With ωB97M-V/SMD//B3LYP-D4, we obtain for the second transition state in the aqueous cleavage of the Hf-N bond of Hf(NH2)3-NHHf(NH2)3 (a cluster model of a nitrogen-rich nitride of Hf) by H2O2 (keeping its O-O bond) (3 further explicit waters, etchant at 1 mol/L, a path on which the metal first binds the new group; at this point: H transfer) a WBI(Hf–N_leaving) of 0.41, an IAO charge on the central Hf atom of 1.48 e and an intrinsic atomic orbital (IAO) charge of the departing nitrogen of -0.94 e.